Simulation summary

Q: What does r2SCAN give for L21 Co2ZrSi?
A: The largest atom-resolved magnetic moment is 1.20 μB, the Js is 0.44 T, the magnitude of the spin polarisation P at the Fermi energy is 100 % and the energy change from FM to the most stable non-FM ordering is 145 meV per magnetic atom.